formula  system  theory  remark  harmonic wave number of the lowest-energy mode in the band [cm-1]  position of the band's highest-lying mode in the harmonic approximation [cm-1]  band position in the harmonic approximation with the electric vector perpendicular to the surface [cm-1]  harmonic IR band position for light polarized parallel to the surface [cm-1]
(101) surface of α-cristobalite SiO2 with 4.9 Q³ silanols/nm²  band of the C-H stretch of CH2 bonded to C and N (the lower in wavenumber of 2 such; 3 modes per cell) at the reacting site after the step O-H* + Hf(NEt2)4 → O-Hf(NEt2)3* + HNEt2, 1.6 nm² per periodic cell  r2SCAN+rVV10  such values missed their lab check in r2SCAN+rVV10; the product may have lower forms  2918  2934  2923  2930